Crystal	Space group	Functional	Result
Ga$_{4}$AlP$_{2}$Sb$_{3}$	Cm	r2SCAN	mean interatomic distance between antimony and its 4 nearest neighbouring atoms 2.623 angstrom
BeZnPb$_{2}$SbPAs$_{2}$	P1	r2SCAN	mean interatomic distance between antimony and its 4 nearest neighbouring atoms 2.709 angstrom
B5P2AsSb2	C2	r2SCAN	mean interatomic distance between antimony and its 4 nearest neighbouring atoms 2.245 angstrom
In$_{2}$SbP	Cm	r2SCAN	mean interatomic distance between antimony and its 4 nearest neighbouring atoms 2.790 angstrom; mean interatomic distance between phosphorus and its 4 nearest neighbouring atoms 2.613 angstrom
Al$_{5}$P$_{2}$Sb$_{3}$	C2	r2SCAN	mean interatomic distance between antimony and its 4 nearest neighbouring atoms 2.655 angstrom
Mg$_{4}$BiSbAs$_{2}$O$_{12}$	Amm2	r2SCAN	mean interatomic distance between antimony and its 4 nearest neighbouring atoms 2.105 angstrom